Formula  Symmetry  Case  Theory  Remark  Result
monoclinic (P21/c) HfO2 with Al on 6.25% of the cation sites and Nb on 6.25% of the cation sites  -  clamped to the polar phase's (001) plane at +2% biaxial strain, in its own lowest orientation, one quasi-random Hf28Al2Nb2O64 cell  r²SCAN+rVV10  not checked against measurements  shortest cell edge in the pseudocubic setting 5.076 Å; middle pseudocubic lattice parameter 5.079 Å; longest edge of the pseudocubic cell 5.339 Å
2H-MoS2  P63/mmc  interstitial Ar  DD-RSH-CAM  a lower state may be missing; this method missed its lab check  single stable charge state of the dopant 0.00 e
P substituting for Ni at the coincidence interface of NiAl(110) with Si-terminated 3C-SiC(111)  -  one solute atom per 1.16 nm², matched at 10:14 surface cells, rotated by 10.9°, SiC strained by 1.4% and -0.6%  r2SCAN  not checked against measurements; an idealized interface, with no sites tried inside the SiC  free-surface segregation energy from a substitutional site in bulk NiAl (negative if bound), solute on the NiAl fracture surface -2.02 eV
surface reaction Ni(CH2CHCH2)(CH2CCH2)(a) → Ni(CH2CHCH2)(a) + CH2CCH2(a) over Ni-terminated Ni2Si(100) (δ phase, axes b < a < c)  -  -  r²SCAN+rVV10//rev-vdW-DF2  the same calculation in rev-vdW-DF2 missed its lab check  activation energy from the adsorbed reactant 0.42 eV
amorphous SiO2 with 4.1 OH per nm²  -  O atom (in C6H15O3Si; bonded to C and Si; accepting an H bond from O) of the adsorbed product of the step O-H* + Si(OEt)4 → O-Si(OEt)3* + EtOH, coverage 0.69 per nm²  r²SCAN on r²SCAN+rVV10 geometries  one small patch, and a learned potential made the glass; the surface is metastable, as it has a lower form; the product may have lower forms  Bader charge on O in the ground state -1.39 e; Bader charge of O with the core hole (hole charge included) -0.79 e; adsorbate Bader electron gain in the core-hole state (overstates charge transfer) 0.10
amorphous In-Ga-Zn-O (In:Ga:Zn = 1:2:1)  -  Ga atom (bonded to 4 O; 3.90 Å from the defect) at an O vacancy (charge +2; the missing O was bonded to 2 Ga and 1 Zn; nearest metals Zn at 2.2 Å, Ga at 2.3 Å, Ga at 2.3 Å, Ga at 3.0 Å and Ga at 3.2 Å)  LAK on r²SCAN geometries  such values missed their lab check; a learned potential made the glass  ⁷¹Ga quadrupolar coupling constant C_Q 20.2 MHz
Li2AgSn  F-43m  (110) top surface, current along [1-10], single crystal with fully diffuse surfaces  r²SCAN + a Boltzmann size-effect model  not checked against measurements; its bulk resistivity comes from a calculation that missed its lab check  thin-film resistivity at 295 K and 5 nm thickness 18.5 uOhm cm; thin-film resistivity at 295 K and 10 nm thickness 14.1 uOhm cm; thin-film resistivity at 295 K and 20 nm thickness 11.5 uOhm cm
initially bare Cu(100), after adsorbing 1.0 N per nm²  -  1.01 nm² cell  r²SCAN+rVV10  -  back bonds broken per computational cell 0.0
corundum (Al2O3)  -  zinc substitutional on aluminum, in its lowest form at each charge  HSE06  not checked against measurements  minimum eigenvalue of the elastic dipole tensor P(q = -1), electron chemical potential at the VBM (positive for a defect that expands the host) 2.8 eV; middle eigenvalue of the elastic dipole tensor, charge state -1, EF at the valence band maximum (positive for lattice expansion) 12.9 eV; highest principal component of the elastic dipole tensor, P_max (charge state -1, Fermi level at the valence band maximum, positive for expansion of the host) 12.9 eV
amorphous In-Ga-Zn-O (In:Ga:Zn = 4:2:3)  -  Ga atom (neighbours O at 1.82, 1.91 and 1.95 Å; H at 1.57 Å; nearest metal Zn at 2.97 Å; 1.57 Å from the defect) at an O vacancy holding one H (charge -1; as H on metal; the missing O was bonded to 1 In, 1 Ga and 1 Zn; nearest metals Zn at 1.8 Å, In at 1.8 Å, In at 2.8 Å, In at 2.9 Å and Ga at 3.1 Å)  r2SCAN  such values missed their lab check; a learned potential made the glass; metals trap two of the electrons, and in HSE06 such forms are almost never as stable as charge +1  ⁷¹Ga quadrupolar coupling constant C_Q -24.5 MHz; asymmetry parameter η of the electric field gradient tensor 0.80
MgCl2(10-14) facet  -  reaction Mg* + pyridine(g) → Mg(py)* (py = pyridine) at a top Mg atom (originally bonded to 5 Cl), 1.56 nm² cell  HSE06-D3(BJ)//r²SCAN+rVV10  not checked against measurements  reaction energy for uptake of the ligand -1.27 eV
elementary step cyclo[CH(SiI)CHCHCHCH]* ⟶ cyclo[CH(Si)CHCHCHCH]* + I* on the Si-terminated (111) facet of TiSi2 in the C54 structure  -  -  r²SCAN+rVV10//rev-vdW-DF2  not checked against measurements  surface reaction energy ΔE, each adsorbate in its own cell -0.15 eV
amorphous Ga-Zn oxide (Ga:Zn = 1:1)  -  Ga atom (bonded to 5 O at 1.89 to 2.01 Å), defect-free, quenched sample 2  LAK on r²SCAN geometries  such values missed their lab check; a learned potential made the glass  ⁷¹Ga quadrupolar coupling constant C_Q 22.8 MHz
the gas-phase protolysis Al(CH3)2Cl + HCOOH → Al(HCOO)(CH3)2 + HCl  -  -  ωB97X-D3(BJ)  -  entropy change of the reaction at 298 K and 1 bar -41.3 J/(mol K); reaction zero-point energy change ΔE_ZPE -9.2 kJ/mol
periodic (100) heterostructure of rutile-structured TiO2 and SiO2  -  1 and 3 cation planes in turn, stress-free, space group P2/m, the ideal rutile cell's axes, single domain at 0 K and fixed strain  LDA  the same calculation in r2SCAN+rVV10 missed its lab check; undoped rutile TiO2 comes out much too soft  lowest principal static k-value 14.8; principal static dielectric constant ε2 (ε1 ≤ ε2 ≤ ε3) 17.2; max. principal static k-value 95.1
Cu2O(100) with 5.6 bridging OH/nm² (model of native copper oxide)  -  reaction Ru(chd)(CO)3 → Ru(chd)(CO)2* + CO (Ru(chd)(CO)3 = tricarbonyl(1,3-cyclohexadiene)ruthenium), 1.43 nm² cell  r²SCAN+rVV10  -  dTS(Ru–O) of the bond formed in the reaction 2.84 Å; dTS(Ru–C) of the bond cleaved in the reaction 3.03 Å; lower bound for the imaginary normal-mode frequency of the first-order saddle point 48 cm⁻¹; zero-point vibrational energy (ZPVE) correction to the transition-state energy vs separated reactants -0.02 eV
Al2O3 on Al0.25Ga0.75N(0001)  -  N atom (bonded to 3 Al at 1.91 to 1.95 Å and 1 Ga at 1.97 Å; 3.5 Å into the Al0.25Ga0.75N from the interface at the N face (000-1) of Al0.25Ga0.75N) in a stack  PBEsol ΔSCF on HSE06 geometries  atoms' shifts narrowly missed their lab check; one small model of the interface; the glass has partly ordered  EB − ⟨EB⟩ for N 1s (average taken inside the Al0.25Ga0.75N) -0.11 eV; initial-state contribution to the N 1s core-level shift relative to the mean line inside the Al0.25Ga0.75N -0.36 eV; final-state (relaxation) component of the N 1s chemical shift referenced to the mean peak position inside the Al0.25Ga0.75N 0.25 eV
N absorbed interstitially just beneath the NiSi(111) surface with Ni/Si termination  -  axes b < a < c, the most weakly bound atom of an adsorbed layer of 5.2 N atoms/nm² (4 per cell), with the others left on the surface, most stable site up to 2.15 Å deep  rev-vdW-DF2  the layer reconstructs the surface, and other reconstructions may be lower  frozen-host frequency of the lowest-lying of the three vibrational modes of the nitrogen atom 499 cm⁻¹; intermediate frequency among the three frozen-host vibrational modes of the nitrogen atom 548 cm⁻¹; highest of three vibrational eigenfrequencies with only the N atom free to move 799 cm⁻¹
Li2PdIn  F-43m  r2SCAN structure  r²SCAN + Boltzmann transport with a constant mean free path  not checked against measurements  orbital MR (B ⊥ I, Bλ = 100 T nm, three-axis average) 0.42 %; orbital MR (B ⊥ I, Bλ = 1000 T nm, three-axis average) 18 %; longitudinal orbital magnetoresistance Δρ/ρ at Bℓ = 100 T nm, averaged over three axes 0.17 %; longitudinal orbital magnetoresistance Δρ/ρ at Bℓ = 1000 T nm, averaged over three axes 6.2 %
aqueous [Ni(H2PO4)2(H2O)4]  -  octahedral, triplet, ligand bound by 2 phosphoryl O, protonated at phosphoryl O ×4; ligand, in any protonation state: phosphate  ωB97M-V/SMD//B3LYP-D4 with no outer waters  -  HOMO eigenvalue -10.406 eV; ε_LUMO (orbital may be diffuse) 0.545 eV; Gibbs energy of solvation in a continuum solvent -195.2 kJ/mol; total dipole μ_tot 15.57 D
clean TiN(100) surface  -  reaction RuCp2 → C10H9Ru* + H* (by C-H scission, on the surface's metal atoms; RuCp2 = bis(cyclopentadienyl)ruthenium) at a full inhibitor layer of acetylacetone (enol) (bound by Hacac → C5H7O2* + ½ H2; 3.4 per nm²), 1.78 nm² cell, gas at 10 Pa  transition-state theory on optB88-vdW//r²SCAN+rVV10  not checked against measurements; from a constrained structure, not a true saddle; the final products' energy is unknown; with estimated vibrations  log10 of the net rate per site in s⁻¹ at 150 °C, for this reaction in the absence of competing ones -59.5; log10 of the net rate per site in s⁻¹ at 250 °C, for this reaction in the absence of competing ones -48.1; log10 of the net rate per site in s⁻¹ at 350 °C, for this reaction in the absence of competing ones -40.3
7.9 C atoms per nm² between two CsCl-type RuAl(110) crystals  -  listed from the bottom up, close-packed rows parallel  r2SCAN  an idealized interface; a lower structure may exist  electrons lost per unit area by the C (Bader analysis, negative if gained) -6.1 e/nm²
benzotriazole adsorbed on bare cubic TaN(100), distorted  -  coverage 0.65 per nm², intact  vdW-DF2  the same calculation in r2SCAN+rVV10 missed its lab check; the thin slab distorts; the surface is metastable, as it has a lower form  electronic adsorption energy ΔE_ads, exothermic negative -1.93 eV
polar orthorhombic (Pca21) ZrO2  -  (101) film at -2% biaxial strain, single domain, axis 1 the long one and 3 along the polarization as counted from fluorite  r2SCAN  not checked against measurements  elastic stiffness constant C44 92 GPa; elastic stiffness constant C55 92 GPa; elastic stiffness constant C66 135 GPa
gaseous AlBr2⁺  -  singlet, cation of: aluminium dibromide  ωB97X-D3(BJ)  -  harmonic vibrational wavenumber (mode 1 of 4, in increasing order) 117 cm⁻¹; harmonic vibrational wavenumber (mode 2 of 4, in increasing order) 120 cm⁻¹; harmonic vibrational wavenumber (mode 3 of 4, in increasing order) 267 cm⁻¹; harmonic vibrational wavenumber (mode 4 of 4, in increasing order) 694 cm⁻¹
interstitial H near the interface of a-SiO2 on a-InGaZnO4 (interface model 2)  -  0.4 Å into the amorphous SiO2 from interface 2, bonded to 1 O at charge +1, bonded to 1 Zn at charge -1  HSE06  one site in one model; the H stays a proton, with its electrons on the stack's own atoms; this method missed its lab check  isotropic 67Zn hyperfine splitting constant of the atom bearing the most spin density, in the 0 charge state 925.4 MHz
reaction Ru(Me-amd)* + H* → Ru* + HMe-amd* on Ru(10-11)  -  HMe-amd: N,N'-dimethylacetamidine, Me-amd: N,N'-dimethylacetamidinate  RPBE//rev-vdW-DF2  the saddle is only one stage's, and another may be higher; DFT didn't follow the whole path  activation barrier from reactants adsorbed at infinite separation 1.63 eV
bare (111) face of Pt  -  one impact of a neutral 6.8 eV Xe atom, incident at 30° from the normal, on a line that passes 1.34 Å from Pt at the top and 1.09 Å from Pt at the top, slab at 0 K, at the moment of the greatest force on the projectile  r2SCAN  not checked against measurements; one trajectory, not a mean  potential energy referenced to the undisturbed surface and a distant projectile 3.15 eV
m-phase HfO2(010) film between TiN(001) contacts with 7.5 added oxygen atoms per square nanometer  -  Hf atom (bonded to 5 O at 1.99 to 2.13 Å; 2.1 Å from the defect's centre; 3.1 Å into the monoclinic HfO2(010) from the electrode's outer plane) at an O vacancy (1.6 Å into the monoclinic HfO2(010) from the electrode's outer plane) in a stack  LAK ΔSCF on r²SCAN geometries  atoms' shifts narrowly missed their lab check; one small model of the interface; a lower structure may be missing; a final state screened by an electron from the metal, up to 1 eV under the poorly screened one; the shift's zero is unsure by a few tenths of an eV; the frozen core made Hf's shifts 21% too large in test molecules  Hf 4f binding energy minus its mean over atoms 3 to 5.5 Å from the metal in monoclinic HfO2(010) without the defect 0.00 eV
gas-phase dissociation InMeI2 → InI2 + CH3  -  -  B2GP-PLYP-D3(BJ)//ωB97X-D3(BJ)  not checked against measurements  bond strength (BDE, 0 K) 2.41 eV
otherwise H-covered 2×1 Si(001) under an in-plane strain of −1.5%  -  reaction Cl* + H* → HCl(g) (recombinative desorption) at the two atoms of one dimer (Si-Cl and Si-H), 2.29 nm² cell  rev-vdW-DF2//r²SCAN+rVV10  r2SCAN+rVV10 missed its lab check on barriers; the saddle may be that of another motion  Ea 2.56 eV; ΔE‡_rev (adsorbed products) 0.02 eV; overall reaction barrier, maximum energy rise from any state to a subsequent state, including product desorption 2.81 eV
c-In2O3  -  oxygen-titanium pair (O_i–Ti_In), charge 0, spin 1/2, on the In site with 6 O at a mean 2.19 Å, about C1 symmetry, nucleus: Ti with 7 O at 1.85 to 2.23 Å, part of the defect, 1.85 Å from the atom with the most spin  HSE06  not checked against measurements; this charge is never the stable one  ⁴⁷Ti QCC -38.5 MHz; ηQ 0.23